First-principles data

antimony-doped TiO$_{2}$ in the anatase (I41/amd) structure (Sb on 3.12% of Ti sites, 9.1×10²⁰ Sb atoms per cm³) (periodically repeated neutral dopants, lattice constants fixed at the undoped r2SCAN values, no SOC) was studied in r2SCAN (remark: the same calculation in HSE06 missed its lab check), where its m*$_{opt}$ (undoped host, rigid bands, same electron concentration) equals 0.878 m₀ and its unscreened ħω_p (undoped host, rigid bands, same electron concentration) equals 1.20 eV.
InAlP$_{2}$ (P-4m2) with 6.25% of the P sites occupied by Te (1.4×10²¹ cm⁻³) (ordered alloy, periodic dopants in charge state q = 0, undoped lattice parameters from r2SCAN, w/o SOC) was studied in HSE06 on r2SCAN geometries (remark: this method missed its lab check), where its m*$_{opt}$ (undoped host, rigid bands, same electron concentration) equals 0.438 m₀ and its unscreened ħω_p (undoped host, rigid bands, same electron concentration) equals 2.07 eV.